{"formula": "CoPtNi6", "sg": "P4/mmm", "xc": "EAM (force field)", "Hill-averaged shear modulus G_H [GPa]": 74.81, "isotropic Young's modulus in the Voigt–Reuss–Hill (VRH) scheme [GPa]": 198.9, "elastic modulus C11 [GPa]": 252.8, "elastic modulus C12 [GPa]": 167.8, "elastic modulus C13 [GPa]": 166.9, "elastic modulus C33 [GPa]": 242.3}
{"formula": "W4N3", "sg": "I4/mmm", "xc": "SevenNet-0 (machine-learned potential)", "formation energy [eV atom⁻¹]": -0.12}
{"formula": "PdS2 (palladium disulfide)", "sg": "Pbca, no. 61", "lab value": "formation enthalpy -19.4 kcal/mol (298 K)", "xc": "PBE+D3(BJ)", "formation energy [eV atom⁻¹]": -0.37}
{"formula": "Na2S3 (sodium trisulfide)", "sg": "Cmc21, no. 36", "xc": "PET-OMat-S (machine-learned potential)", "average volume per atom [Å³ per atom]": 21.9}
{"formula": "CdSnSe2", "sg": "P4/mmm, no. 123", "xc": "AM05", "density of electronic states g(E) within roughly 0.2 eV on either side of the Fermi level [states/eV per atom]": 0.199, "⟨v_F⟩ [10⁵ m/s]": 7.338}
{"formula": "AlWN2", "sg": "P3m1, no. 156", "xc": "DFT (PBEsol)", "average volume per atom [Å³ per atom]": 11.0}
{"formula": "CoRuSi2", "sg": "P21, no. 4", "case": "under biaxial strain of -2% in the (001) plane", "xc": "MACE-MPA-0 (machine-learned potential)", "E_strained − E_unstrained [meV per atom]": 11.24, "⟨σ_∥⟩ (tension positive) [GPa]": -7.699}
{"formula": "PbSiGe2", "sg": "P3m1", "case": "+0.8% biaxial strain in the (0001) plane", "xc": "DFT (PBE)", "average volume per atom [Å³ per atom]": 27.6}
{"formula": "TaCuO3", "sg": "R-3c, no. 167", "xc": "DFT (PBE)", "average electron effective mass [mₑ]": 0.59}
{"formula": "L11 PtCo", "case": "AFM, alternating (10-11) planes", "xc": "DFT (PBE)", "remark": "doubtful: it includes the strain energy of another functional's geometry", "E − E(FM start) [meV per Co atom]": 210.8}
{"formula": "Cd4RbAs3", "sg": "R-3m, no. 166", "case": "under biaxial strain of +2% in the (0001) plane", "xc": "DFT (PBE)", "E_strained − E_unstrained [meV per atom]": 5.097, "⟨σ_∥⟩ (tension positive) [GPa]": 1.534}
{"formula": "NiRuGe2", "sg": "P21, no. 4", "case": "under biaxial strain of +1% in the (010) plane", "xc": "DFT (r2SCAN)", "density of states at the Fermi energy [states/eV per atom]": 0.139}
{"formula": "InCu2ScO4", "sg": "P-3m1, no. 164", "case": "uniaxial [1-100] strain of +1%", "xc": "DFT (PBE)", "E_strained − E_unstrained [meV per atom]": 0.605, "uniaxial normal stress (compression negative) [GPa]": 1.436}
{"formula": "WSeTe", "case": "isolated sheet, under an in-plane biaxial strain of +3%", "xc": "DFT (PBEsol)", "E_strained − E_unstrained [meV per atom]": 22.67, "average in-plane stress σ_2D (+ tensile, − compressive) [N/m]": 3.486}
{"formula": "TaNbN2", "sg": "P-6m2", "case": "at 3 GPa", "xc": "r²SCAN+rVV10", "density of states at the Fermi energy [states/eV per atom]": 0.170, "⟨v_F⟩ [10⁵ m/s]": 4.331}
{"formula": "CoCaO3", "sg": "Pm-3m, no. 221", "xc": "DFT (PBEsol)", "density of electronic states g(E) within roughly 0.2 eV on either side of the Fermi level [states/eV per atom]": 0.669, "spin polarisation in the vicinity of the Fermi level [%]": -76.58, "largest atomic spin magnetic moment [μ_B]": 1.770}
{"formula": "hexagonal copper(II) selenide", "case": "uniaxial [0001] strain of +2%", "xc": "DFT (r2SCAN)", "density of electronic states g(E) within roughly 0.4 eV on either side of the Fermi level [states/eV per atom]": 0.315}
{"formula": "CaPbHf2O6", "sg": "P4/mmm", "xc": "DFT (PBEsol)", "lattice parameter along the a axis [Å]": 4.082, "unit-cell parameter c [Å]": 8.172, "crystal density [g/cm3]": 8.540, "average nearest-neighbour interatomic distance [Å]": 2.201, "minimum distance from Pb to any other atom [Å]": 2.886}
{"formula": "Au4Ru", "sg": "R-3m, no. 166", "case": "under biaxial strain of +0.75% in the (0001) plane", "xc": "DFT (PBE)", "lattice parameter along the a axis [Å]": 2.894, "unit-cell parameter c [Å]": 35.64, "crystal density [g/cm3]": 17.13, "average nearest-neighbour interatomic distance [Å]": 2.845, "shortest Au–neighbor distance in the first coordination shell [Å]": 2.812, "longest Au bond length in the first coordination shell [Å]": 2.983}
{"formula": "AlGaSe3", "sg": "Cm, no. 8", "xc": "DFT (PBE)", "average volume per atom [Å³ per atom]": 23.2}
{"formula": "Pt5Co4Fe3", "sg": "Pmmm, no. 47", "xc": "DFT-LDA", "remark": "doubtful: it includes the strain energy of another functional's geometry", "formation energy [eV atom⁻¹]": -0.06}
{"formula": "MgSn5O6", "sg": "P4mm, no. 99", "xc": "HSE06@PBE", "calculated E_g [eV]": 0.92}
{"formula": "NbTaO5", "sg": "Pm, no. 6", "case": "uniaxial [001] strain of +1.5%", "xc": "DFT (PBE)", "remark": "doubtful", "average electron effective mass [mₑ]": 0.65}
{"formula": "CoNi3Ge2Si2", "sg": "Pmm2", "xc": "PET-OMat-S (machine-learned potential)", "remark": "doubtful", "Hill-averaged shear modulus G_H [GPa]": 49.00, "isotropic Young's modulus in the Voigt–Reuss–Hill (VRH) scheme [GPa]": 133.3, "Poisson's ratio (Voigt–Reuss–Hill average)": 0.360, "longitudinal sound velocity v_l (polycrystalline) [km s⁻¹]": 5.520, "polycrystalline transverse sound velocity [km s⁻¹]": 2.583, "Debye temperature Θ_D from the average sound velocity [K]": 374.7}